tetragonal (P4mm) BaTiO3(001) sandwiched between short-circuited Pt(001) electrodes, 17 cation planes thick, ending in TiO2, fcc Pt strained to fit the film, abrupt single-domain model | PBEsol on r2SCAN+rVV10 geometries (remark: the same calculation in HSE06 missed its lab check; carriers spilled into the film in r2SCAN+rVV10, so barriers and fields reflect a pinned band edge, not the interface) | n-type Schottky barrier with polarisation pointing away from the interface: 0.23 eV | electron Schottky barrier height with polarization pointing toward the interface: -0.30 eV | hole SBH at the interface on the tail side of the polarization vector: 1.58 eV | hole SBH at the interface on the head side of the polarization vector: 2.10 eV
diamond (C), substitutional Zn (ZnC) | HSE | free-to-bound emission linewidth at room temperature (hole capture in charge state -2): 0.30 eV
Ru thermal ALD process Ru3(CO)12/O3/H2 on Ru(0001), doses: 10 Pa for 2 s then 100 Pa for 10 s then 100 Pa for 10 s, with 5 s purges | a mean-field microkinetic model on rev-vdW-DF2 (worse than guessing on published processes) (remark: this model missed its lab check; the model has no sink for the precursor's carbon, so any that stays limits growth; unlimited, CVD-like growth from an endless supply of gas, with solid C favoured) | net number of Ru atoms deposited per unit area per cycle at 300 °C: 160000 atoms/nm² | net number of Ru atoms deposited per unit area per cycle at 400 °C: 140000 atoms/nm²
Al1 Ir1 in Pm-3m, no. 221, random vacancies on the Al sublattice, 11.8 defects per 100 lattice sites, i.e. 24% of the Al sublattice, static lattice, directionally averaged | PBEsol + Kubo-Greenwood (remark: not checked against measurements; spin-orbit coupling, which is left out, would probably raise it) | electrical resistivity in the T → 0 limit: 41.1 micro-ohm cm | residual resistivity per unit defect concentration: 3.5 μΩ cm per % of sites
GaN in the flat-layer P6_3/mmc-type hexagonal structure (planarity imposed), with Mg on 4.17% and Nb on 2.08% of cation sites, relaxed lattice parameters and positions (zero stress), one Ga45Mg2NbN48 SQS, no configurational averaging | r2SCAN+rVV10 | effective CN of N: 3.6 | average bond distance of N to its bonded neighbors: 1.946 angstrom
N2 O1 Si2 in Cmc21, no. 36, O–F complex (ON–FO), charge 0, atom: Si with 1 F at 1.64 Å, 2 N at 1.77 Å and 1 Si at 2.46 Å, 1.1 Å from the defect | r2SCAN ΔSCF (remark: such values missed their lab check; the frozen core may make Si's shifts 10 to 20% too large) | Si 2p binding energy shift with respect to the pristine bulk: -0.17 eV | Si 2p BE shift due to initial-state effects, relative to the perfect lattice: 0.25 eV | final-state contribution to the Si 2p core-level shift relative to the perfect crystal: -0.42 eV
isolated neutral Cu–Zr diatomic system, lowest state found, a positive value means Zr is the positive end of the dipole | scalar-relativistic r2SCAN | μ(R = 2 Å): 1.85 D | μ(R = 2.2 Å): 1.69 D
non-crystalline SiO2, reaction Si-O + H2O → Si-OH + H-O of one molecule with one Si-O bond, TS, one representative site with initial d(Si–O) = 1.62 Å and ∠Si–O–Si = 128°, attacked Si neighbors 4 O, leaving O neighbors 2 Si | r2SCAN+rVV10 (remark: a learned potential made the glass) | Bader charge on Si at the site of attack: 3.26 e | Bader charge of the leaving oxygen: -1.54 e | Bader charge of the oxygen from the molecule: -1.39 e | Bader charge q(H) of the transferred atom: 0.65 e
beta-Ga2O3 in C2/m, no. 12, Fe-on-Ga substitution (FeGa), Ga site with 6 O ligands, mean bond length 2.00 Å, net spin moment 5 μB when the charge is 0 and 4 μB when it is -1 | HSE (remark: the host also self-traps holes; this level is far from its measurements; such values missed their lab check) | free-to-bound emission linewidth at 0 K (hole capture in charge state -1): 0.57 eV
splitting of adsorbed N2 into 2 adsorbed nitrogen atoms on the molybdenum (110) surface carrying 5.3 CN species per square nanometer, 1.12 nm² surface supercell | harmonic transition-state theory on RPBE//rev-vdW-DF2 (remark: the layer rearranges into a higher form than its reference, and a lower one may exist; the reactant is unbound in this method, so this means little) | base-10 logarithm of the forward reaction rate constant in s⁻¹ at 200 °C: 4.8 | base-10 logarithm of the forward reaction rate constant in s⁻¹ at 300 °C: 6.2 | base-10 logarithm of the forward reaction rate constant in s⁻¹ at 400 °C: 7.2
gas-phase dissociative electron attachment e⁻ + CoMe → Co + CH3⁻ | B2GP-PLYP-D3(BJ)//ωB97X-D3(BJ) (remark: not checked against measurements; the double hybrid and the other functionals disagree; spin-contaminated; an electronic state is unsure) | thermochemical reaction threshold ΔE(0 K): 1.80 eV
amorphous In-Ga-Zn oxide (In:Ga:Zn = 1:2:1), In atom (bonded to 5 O; 3.76 Å from the defect) at interstitial H (charge -1; as a hydroxyl; nearest metals Ga at 2.4 Å, Zn at 2.5 Å, Zn at 2.5 Å, In at 2.6 Å and Ga at 2.8 Å) | r²SCAN (remark: such values missed their lab check, which had only other elements; a learned potential made the glass; metals trap two of the electrons, and in HSE06 such forms are almost never as stable as charge +1) | indium-115 quadrupolar coupling C_Q: -215 MHz | quadrupolar asymmetry parameter η_Q: 0.65
wurtzite-structure ZnO with 16.7% of its cation sites occupied by Mg, (0001) film, in-plane biaxial strain -3%, a single quasi-random Zn40Mg8O48 configuration | r²SCAN (remark: the same calculation in r2SCAN+rVV10 missed its lab check) | high-frequency dielectric constant perpendicular to the c axis: 3.90 | ε_∞ parallel to c: 4.09
supported Rh_6 cluster on NH2- and NH-covered β-Si3N4(10-10) (4.5 and 4.5 per nm², respectively), minimum-energy configuration found, non-reacted with the surface | r2SCAN+rVV10 (remark: this method missed its lab check; an atom lies within the surface) | energy gain per atom on clustering of isolated adatoms (positive if clustering is favourable): 1.54 eV | ΔE per atom relative to bulk metal: 2.23 eV | average binding energy per atom of the supported cluster, free-atom reference (positive = bound): 3.56 eV | energy to split into supported clusters of 4 and 2 atoms: 3.38 eV | energy to split into supported clusters of 3 and 3 atoms: 3.73 eV
H-covered Si(001)-2×1, reaction GeH2(g) + H* → GeH3* (insertion in a surface bond) at a surface Si atom, 2.36 nm² cell | r2SCAN+rVV10 (remark: not checked against measurements) | adsorption energy before reaction (negative if bound): -1.03 eV | energy of reaction, from isolated reactants to product: -2.28 eV
reaction of [V(H2O)6]³⁺ with NH3 in water to yield [V(NH3)(H2O)5]³⁺ and H2O | ωB97M-V/C-PCM//B3LYP-D4 with no outer waters (remark: the same calculation in ωB97M-V/SMD missed its lab check) | log10 of the complex formation constant at 25 °C: 7.0